niobium(IV) oxide (NbO2) (No. 12), +1.5% biaxial strain in the (001) plane by PBE -> unit-cell edge length a 13.46 angstrom, length of lattice vector b 3.944 angstrom, c 6.811 angstrom, density ρ 4.940 g/cc, average nearest-neighbour interatomic distance 1.955 angstrom, minimum first-shell distance around Nb 1.788 angstrom; vs expt.: unstrained NbO2 (tetragonal, I41/a): density = 5.951 g/cm³ (298 K, X-ray density)
HfNbSn2S8 (No. 8), -1% biaxial strain in the (100) plane by PBE+D3(BJ) -> unit-cell edge length a 23.73 angstrom, length of lattice vector b 3.537 angstrom, c 6.346 angstrom, density ρ 4.946 g/cc, average nearest-neighbour interatomic distance 2.506 angstrom, minimum first-shell distance around Hf 2.521 angstrom